First-principles data

BaSiN2 (space group Cmce) was studied in diffusion Monte Carlo on cohesion (with LDA's fixed nodes), where its E$_{coh}$ (DMC) equals 5.52 eV atom⁻¹.